The reaction [C6H6N]* + Ru(EtCp)2 → EtCp* + [C6H6N]Ru(EtCp) (Ru(EtCp)2 = bis(ethylcyclopentadienyl)ruthenium) at a full inhibitor layer of aniline (bound by aniline → C6H6N* + ½ H2; 3.9 per nm²) on bare Cu(100) slab (slab cell with a surface area of 1.01 nm²) was studied in optB88-vdW//r²SCAN+rVV10 (remark: not checked against measurements; a higher saddle may lie on the way; a surface atom is drawn up, over an unknown barrier; an inhibitor lifts off the surface, over an unknown barrier; from a constrained structure, not a true saddle; the true top may be higher), where its energy of the transition state with respect to the separated reactants equals 2.91 eV.
The reaction ZrCp(NMe2)3 → Zr(C5H5)(NMe2)2* + NMe2* (ZrCp(NMe2)3 = (cyclopentadienyl)tris(dimethylamido)zirconium) at a full inhibitor layer of aniline (bound by aniline → C6H6N* + ½ H2; 4.5 per nm²) on clean TiN(100) (slab cell with a surface area of 1.78 nm²) was studied in rev-vdW-DF2//r²SCAN+rVV10 (remark: not checked against measurements; from a constrained structure, not a true saddle; the inhibitors move aside, over an unknown barrier), where its energy of the transition state with respect to the separated reactants equals 4.55 eV and its transition-state destabilization by the inhibitor (positive if raised), inhibited minus uninhibited surface at their respective best sites equals 5.69 eV.
The reaction [C2H6N]* + MoO2Cl2 → Cl* + [C2H6N]MoO2Cl at a full inhibitor layer of (dimethylamino)trimethylsilane (bound by SiMe3(NMe2) + F* → C2H6N* + SiC3H9F; 2.5 per nm²), less one molecule per cell, on a-HfO$_2$ (F coverage: 6.7 nm⁻²) (slab cell with a surface area of 1.19 nm²) was studied in ωB97M-V//r²SCAN+rVV10 (remark: not checked against measurements; one patch of a glass that a learned potential made; the slab has a lower form), where its energy of the transition state with respect to the separated reactants equals 0.80 eV and its ΔE‡ (from the adsorbed state) equals 2.15 eV.
The reaction WOCl4 → WOCl3* + Cl* at a full inhibitor layer of butanethiol (bound by BuSH → C4H9S* + ½ H2; 6.1 per nm²) on bare W(110) (1.48 nm² cell) was studied in r²SCAN+rVV10 (remark: not checked against measurements; the inhibitors move aside, over an unknown barrier; the top may be a constrained point on the way into the layer; the top of the way in, as none of the reaction's own was located), where its energy of the transition state with respect to the separated reactants equals 1.92 eV.
Within optB88-vdW//r²SCAN+rVV10, the reaction Hf(NMe2)4 → Hf(NMe2)3* + NMe2* (Hf(NMe2)4 = tetrakis(dimethylamido)hafnium) at a full inhibitor layer of aniline (bound by aniline → C6H6N* + ½ H2; 3.3 per nm²) on bare Ru(10$\bar{1}$0) slab (slab cell with a surface area of 0.92 nm²) (remark: not checked against measurements; its electronic state is in doubt; r2SCAN+rVV10's magnetism here may be an artefact; the inhibitors move aside, over an unknown barrier) is found to have an energy of the transition state with respect to the separated reactants of 1.72 eV, a transition-state destabilization by the inhibitor (positive if raised), inhibited minus uninhibited surface at their respective best sites of 5.22 eV and a reaction energy from the separated reactants to the adsorbed products of 0.98 eV.
The reaction Mo(CO)6 → Mo(CO)5* + CO on α-cristobalite SiO$_2$(101) slab terminated with OCH$_3$ at 4.9 groups/nm² (slab cell with a surface area of 1.63 nm²) was studied in rev-vdW-DF2//r²SCAN+rVV10 (remark: r2SCAN+rVV10 missed its lab check on barriers), where its energy of the transition state with respect to the separated reactants equals 1.05 eV.